First-principles data

Q: What does SOGGA give for a neutral S-on-Se antisite defect in Zn$_2$Cd$_2$S$_3$Se (space group R3m) (cell size N$_{atoms}$ = 32)?
A: The computed largest gap near E$_F$ is 1.082 eV and the computed energy gap between occupied and unoccupied states is 1.082 eV.